According to HSE06 on r2SCAN geometries, a Ga atom (neighbours O at 1.82, 1.82, 1.86 and 1.93 Å; nearest metal Ga at 2.82 Å; 3.41 Å from the defect) at an O vacancy (charge +1; the missing O was bonded to 2 Ga and 2 Zn; nearest metals Ga at 2.0 Å, Ga at 2.1 Å, Zn at 2.5 Å, Zn at 2.7 Å and Ga at 3.1 Å) in amorphous oxide of Ga and Zn in the atomic ratio 5:1 (remark: a learned potential made the glass; this form is never the stable one in HSE06) has a local s spin magnetization inside the PAW sphere of 0.004 electrons, a p-orbital spin population in the atom's PAW sphere of 0.003 electrons and a d-projected spin population within the atomic PAW sphere of 0.000 electrons.

According to HSE06 on r2SCAN geometries, an O atom (neighbours Ga at 1.81 Å (which has 3 O), Zn at 1.89 Å (4 O), In at 2.16 Å (6 O); 2.97 Å from the defect) at an O vacancy (charge +1; the missing O was bonded to 1 In, 1 Ga and 2 Zn; nearest metals Ga at 1.8 Å, Zn at 2.1 Å, Zn at 2.5 Å, In at 2.6 Å and Ga at 3.5 Å) in melt-quenched amorphous InGaZnO₄ (quench rate 3 K/ps) (remark: a learned potential made the glass; it may ionize in a larger cell; this form is never the stable one in HSE06) has a local s spin magnetization inside the PAW sphere of 0.005 electrons and a p-orbital spin population in the atom's PAW sphere of 0.042 electrons.

At the HSE06 on r2SCAN geometries level, an O atom (neighbours Ga at 1.85 Å (which has 4 O), Ga at 1.89 Å (3 O), Ga at 1.96 Å (6 O); 3.03 Å from the defect) at an O vacancy (charge +1; the missing O was bonded to 3 Ga; nearest metals Ga at 1.6 Å, Ga at 1.8 Å, Ga at 2.1 Å, Ga at 3.2 Å and Ga at 3.9 Å) in amorphous oxide of In and Ga in the atomic ratio 1:5 (remark: a learned potential made the glass; this form is never the stable one in HSE06) shows a local s spin magnetization inside the PAW sphere of 0.005 electrons and a p-orbital spin population in the atom's PAW sphere of 0.063 electrons.

According to HSE06 on r2SCAN geometries, a Zn atom (neighbours O at 1.93, 1.98 and 2.00 Å; H at 1.68 Å; nearest metal Ga at 2.95 Å; 1.68 Å from the defect) at an O vacancy holding one H (charge 0; as H on metal; the missing O was bonded to 1 Ga and 3 Zn; nearest metals Ga at 1.6 Å, Zn at 2.0 Å, Zn at 2.1 Å, Zn at 2.8 Å and Ga at 3.2 Å) in amorphous oxide of Ga and Zn in the atomic ratio 1:5 (remark: a learned potential made the glass; this form is never the stable one in HSE06) has a local s spin magnetization inside the PAW sphere of 0.019 electrons, a p-orbital spin population in the atom's PAW sphere of 0.027 electrons and a d-projected spin population within the atomic PAW sphere of 0.010 electrons.